{"compound": "cubic AlNiP", "space_group": "F-43m", "method": "DFT (LDA)", "C44 [GPa]": 78.94, "VRH Poisson's ratio": 0.352, "polycrystalline longitudinal sound velocity [km s⁻¹]": 6.770, "transverse acoustic velocity vT in polycrystalline form [km s⁻¹]": 3.238, "Debye temperature from elastic constants [K]": 462.1}
{"compound": "hexagonal AlAuLa", "space_group": "P-62m", "method": "SevenNet-0 (machine-learned potential)", "C44 [GPa]": 16.58, "VRH Poisson's ratio": 0.411, "polycrystalline longitudinal sound velocity [km s⁻¹]": 3.297, "transverse acoustic velocity vT in polycrystalline form [km s⁻¹]": 1.279, "Debye temperature from elastic constants [K]": 150.3}
{"compound": "tetragonal Ni2Si2V", "space_group": "I4/mmm", "method": "DFT-PBEsol", "C44 [GPa]": 64.53, "maximum spin magnetic moment on a single atom [μB]": 0.761}
{"compound": "hexagonal AlHf4In", "space_group": "P-6m2", "method": "MACE-MPA-0 (machine-learned potential)", "C44 [GPa]": 57.95, "VRH Poisson's ratio": 0.302, "polycrystalline longitudinal sound velocity [km s⁻¹]": 4.045, "transverse acoustic velocity vT in polycrystalline form [km s⁻¹]": 2.156, "Debye temperature from elastic constants [K]": 260.9}
{"compound": "trigonal CoZn2", "space_group": "P-3m1", "method": "PET-OMat-S (machine-learned potential)", "C44 [GPa]": 20.57, "VRH Poisson's ratio": 0.369, "polycrystalline longitudinal sound velocity [km s⁻¹]": 4.268, "transverse acoustic velocity vT in polycrystalline form [km s⁻¹]": 1.944, "Debye temperature from elastic constants [K]": 276.9}
{"compound": "cubic CoCrTa2", "space_group": "Fm-3m", "method": "DFT-HSE06", "C44 [GPa]": 92.54, "maximum spin magnetic moment on a single atom [μB]": 1.747, "VRH Poisson's ratio": 0.303, "polycrystalline longitudinal sound velocity [km s⁻¹]": 5.118, "transverse acoustic velocity vT in polycrystalline form [km s⁻¹]": 2.721, "Debye temperature from elastic constants [K]": 370.2}
{"compound": "CaLa2Se3", "space_group": "P-3m1", "method": "PET-OMat-S (machine-learned potential)", "C44 [GPa]": 45.66, "VRH Poisson's ratio": 0.286, "polycrystalline longitudinal sound velocity [km s⁻¹]": 4.172, "transverse acoustic velocity vT in polycrystalline form [km s⁻¹]": 2.283, "Debye temperature from elastic constants [K]": 250.0}
{"compound": "rhombohedral AlAs7Ga5In", "space_group": "R3m", "method": "DFT-PBEsol", "C44 [GPa]": 34.06, "VRH Poisson's ratio": 0.256, "Vickers hardness HV from an empirical formula [GPa]": 5.881, "polycrystalline longitudinal sound velocity [km s⁻¹]": 4.809, "transverse acoustic velocity vT in polycrystalline form [km s⁻¹]": 2.754, "Debye temperature from elastic constants [K]": 318.3}
{"compound": "tetragonal Al2As5Ga2In", "space_group": "I-4m2", "method": "GFN1-xTB (tight binding)", "C44 [GPa]": 28.56, "VRH Poisson's ratio": 0.331, "Vickers hardness HV from an empirical formula [GPa]": 3.514, "polycrystalline longitudinal sound velocity [km s⁻¹]": 4.362, "transverse acoustic velocity vT in polycrystalline form [km s⁻¹]": 2.191, "Debye temperature from elastic constants [K]": 255.8}
{"compound": "rhombohedral F2HfTe", "space_group": "R3m", "method": "PET-MAD-S 1.6 (machine-learned potential)", "C44 [GPa]": 44.50, "VRH Poisson's ratio": 0.335, "polycrystalline longitudinal sound velocity [km s⁻¹]": 4.241, "transverse acoustic velocity vT in polycrystalline form [km s⁻¹]": 2.113, "Debye temperature from elastic constants [K]": 278.2}
{"compound": "rhombohedral O6S2Sr", "space_group": "R3", "method": "MACE-MPA-0+D3(BJ) (machine-learned potential)", "C44 [GPa]": 3.30, "VRH Poisson's ratio": 0.340}
{"compound": "rhombohedral FeNaO6Pb2", "space_group": "R3", "method": "DFT-PBEsol", "remark": "doubtful", "C44 [GPa]": 41.42, "VRH Poisson's ratio": 0.279, "polycrystalline longitudinal sound velocity [km s⁻¹]": 4.130, "transverse acoustic velocity vT in polycrystalline form [km s⁻¹]": 2.288, "Debye temperature from elastic constants [K]": 326.8}
{"compound": "rhombohedral Al2Ga2InP5", "space_group": "R3m", "method": "PET-OMat-S (machine-learned potential)", "C44 [GPa]": 38.73, "VRH Poisson's ratio": 0.254, "Vickers hardness HV from an empirical formula [GPa]": 6.578, "polycrystalline longitudinal sound velocity [km s⁻¹]": 6.138, "transverse acoustic velocity vT in polycrystalline form [km s⁻¹]": 3.524, "Debye temperature from elastic constants [K]": 416.4}
{"compound": "tetragonal Cd3PbSe4", "space_group": "I-42m", "method": "SevenNet-0+D3(BJ) (machine-learned potential)", "C44 [GPa]": 8.24, "VRH Poisson's ratio": 0.414, "polycrystalline longitudinal sound velocity [km s⁻¹]": 2.785, "transverse acoustic velocity vT in polycrystalline form [km s⁻¹]": 1.068, "Debye temperature from elastic constants [K]": 114.7}
{"compound": "tetragonal BiLi2O4Tl", "space_group": "I-42m", "method": "HISS+SOC", "C44 [GPa]": 12.77}
{"compound": "trigonal Cd4MgSe6Zn", "space_group": "P3m1", "method": "PET-MAD-S 1.6 (machine-learned potential)", "C44 [GPa]": 15.31, "VRH Poisson's ratio": 0.341, "polycrystalline longitudinal sound velocity [km s⁻¹]": 3.781, "transverse acoustic velocity vT in polycrystalline form [km s⁻¹]": 1.859, "Debye temperature from elastic constants [K]": 206.2}